{"formula": "lithium tetraselenophosphate (Li3PSe4)", "sg": "Pmn2_1", "xc": "DFT-PBEsol", "transverse elastic wave velocity in the polycrystal [km/s]": 1.639, "elastic Debye temperature θ_D [K]": 194.0}
{"formula": "InGa3AsBi3", "sg": "Amm2", "case": "+0.5% biaxial strain parallel to (001)", "xc": "MACE-MPA-0+D3(BJ) (machine-learned potential)", "E_strained − E_unstrained [meV per atom]": 0.219, "average in-plane stress (tensile positive) [GPa]": 0.227}
{"formula": "ZrAuGa", "sg": "C2/m", "xc": "DFT-PBEsol", "formation energy from the elements [eV per atom]": -0.6}
{"formula": "Au3Cu", "sg": "P4/mmm", "experimental value": "Au3Cu (Fm-3m): resistivity = 2.3 μΩ cm (298 K, disordered, phonon part only); Au3Cu (disordered fcc (A1), Fm-3m): resistivity = 2.3 μΩ cm (298 K, phonon part only, residual resistivity subtracted)", "xc": "DFT-PBEsol", "e-ph resistivity at room temperature (I ∥ ab) [μΩ·cm]": 2.841, "c-axis ρ_e-ph at room temperature [μΩ·cm]": 3.118, "λ_e-ph": 0.186, "300 K electron mean free path [nm]": 30.51}
{"formula": "Y6CN2O3", "sg": "C2/m", "xc": "SevenNet-0 (machine-learned potential)", "formation energy from the elements [eV per atom]": -2.2}
{"formula": "InScGaY2N5", "sg": "Cm", "xc": "DFT-r2SCAN", "average of the 4 shortest interatomic distances from the Y site [Å]": 2.249}
{"formula": "CsZnAs", "sg": "C2/m", "case": "at 4 GPa", "xc": "DFT-r2SCAN", "average volume per atom [Å^3/atom]": 28}
{"formula": "B4As3P", "sg": "P-43m", "xc": "RPA@r2SCAN", "mixing energy relative to BP and BAs in the F-43m structure [meV per atom]": 16.00}
{"formula": "CsKAuSb", "sg": "P2_1/m", "xc": "DFT-r2SCAN", "crystal density [g/cm3]": 5.357, "mean nearest-neighbour distance [Å]": 3.154, "unit cell dimension a [Å]": 6.341, "lattice parameter b [Å]": 6.902, "c lattice constant [Å]": 7.442, "angle between the a and c axes of the conventional cell [degrees]": 110.9}
{"formula": "Rb2HgGeSe4", "sg": "I-42m", "xc": "AM05", "average volume per atom [Å^3/atom]": 30}
{"formula": "Ba2Ag2IBr5", "sg": "Cm", "xc": "DFT-r2SCAN", "mean clamped-ion dielectric constant": 3.556, "n_∞ (orientational average)": 1.886}
{"formula": "LiAgP2", "sg": "C2/m", "xc": "DFT-PBEsol", "wavenumber of the lowest-lying optical phonon at the Brillouin zone centre (negative if imaginary) [cm^-1]": 68.48}
{"formula": "PtAu", "sg": "P4/nmm", "xc": "DFT-r2SCAN", "formation energy from the elements [eV per atom]": 0.0}
{"formula": "BiAuF6", "sg": "Fm-3m", "xc": "DFT-PBEsol", "remark": "doubtful: a missing or small moment may come from starting with too little spin, or none", "average DOS within approximately ±0.2 eV of the Fermi level [states/eV per atom]": 0.446}
{"formula": "chalcopyrite zinc tin diarsenide", "case": "uniaxial strain ∥ [001]: -2.4%", "experimental value": "unstrained ZnSnAs2 (I-42d): band gap = 0.7 eV", "xc": "evGW0@r2SCAN", "calculated band-gap energy [eV]": 0.6}
{"formula": "Ti5VNiPd", "sg": "Pmm2", "case": "+3% biaxial strain parallel to (100)", "xc": "r2SCAN+SOC", "average volume per atom [Å^3/atom]": 15}
{"formula": "Ca2Se3", "sg": "I4_1md", "xc": "DFT-HSE06", "calculated band-gap energy [eV]": 0.9}
{"formula": "ZnCdSn2P3As", "sg": "P1", "case": "-1% biaxial strain in the (001) plane", "xc": "DFT-HSE06", "calculated smallest direct gap [eV]": 1.161, "E_strained − E_unstrained [meV per atom]": 1.488, "average in-plane stress (tensile positive) [GPa]": -0.973}
{"formula": "RhGaBr6", "sg": "C2", "xc": "rVV10", "average volume per atom [Å^3/atom]": 27}
{"formula": "AgInTe2O8", "sg": "C2/m", "xc": "optB86b-vdW", "remark": "doubtful: it includes the strain energy of another functional's geometry", "formation energy from the elements [eV per atom]": -0.9}
{"formula": "lanthanum trialuminide (LaAl3)", "sg": "Pm-3m", "xc": "WC", "remark": "doubtful", "average DOS within approximately ±0.2 eV of the Fermi level [states/eV per atom]": 0.468, "average band velocity magnitude at E_F [10⁵ m/s]": 5.856}
{"formula": "Zn5S3SeTe", "sg": "R3m", "xc": "DFT-r2SCAN", "remark": "without LO-TO splitting", "highest phonon wavenumber at q = 0 (without LO–TO splitting) [cm^-1]": 331}
{"formula": "TaVSn", "sg": "Imma", "case": "lattice parameters set to TaVAl values", "xc": "DFT-HSE06", "average DOS within approximately ±0.2 eV of the Fermi level [states/eV per atom]": 0.371}
{"formula": "Hg2SiSeS3", "sg": "P1", "xc": "LMBJ", "directionally averaged hole effective mass (harmonic mean) [m₀]": 0.912}
{"formula": "LaCo2In2B", "sg": "P4/mmm", "xc": "DFT-HSE06", "remark": "doubtful", "formation energy from the elements [eV per atom]": -0.2}
{"formula": "Hf2SnGeO8", "sg": "Cmm2", "xc": "DFT-HSE06", "calculated band-gap energy [eV]": 4.4}
{"formula": "MgCdZnSe3", "sg": "P1", "xc": "WC", "remark": "doubtful: it includes the strain energy of another functional's geometry", "mixing energy relative to Mg2ZnSe3 and Cd2ZnSe3 in the Cc structure [meV per atom]": 0.253}
{"formula": "YAgSeS", "sg": "P3m1", "case": "+1% biaxial (0001) strain at constant perpendicular cell length", "xc": "DFT-r2SCAN", "calculated band-gap energy [eV]": 2.2}
{"formula": "In5N2PAs2", "sg": "R3m", "xc": "DFT-PBEsol", "average DOS within approximately ±0.2 eV of the Fermi level [states/eV per atom]": 0.087, "Hill-averaged shear modulus G_H [GPa]": 27.95, "E_VRH [GPa]": 74.42, "second-order elastic constant C11 [GPa]": 109.7, "second-order elastic constant C12 [GPa]": 51.47, "second-order elastic constant C13 [GPa]": 49.15}
{"formula": "BeZn5SSe5", "sg": "Pm", "case": "pressure: 1 GPa", "xc": "DFT-r2SCAN", "calculated smallest direct gap [eV]": 2.247}
{"formula": "Cu2HgGeS2Te2", "sg": "Fmm2", "case": "+1.6% biaxial (010) strain at constant perpendicular cell length", "xc": "DFT-HSE06", "remark": "doubtful", "calculated band-gap energy [eV]": 0.6}
{"formula": "Sn4SSeTe2", "sg": "R3m", "xc": "DFT-PBEsol", "average volume per atom [Å^3/atom]": 28}